{"compound": "wurtzite GaN", "system": "complex of interstitial N and an Al-on-Ga substitution (N(i)–Al(Ga)), charge +1, spin 1, about Cs symmetry, nucleus: Ga with 4 N at 1.96 Å, 2.92 Å from the atom with the most spin", "method": "HSE", "remark": "the isotropic part lacks core polarization", "isotropic ⁶⁹Ga hyperfine coupling a [MHz]": -8.51, "axial ⁶⁹Ga hyperfine coupling b (A∥ = a + 2b) [MHz]": 0.61}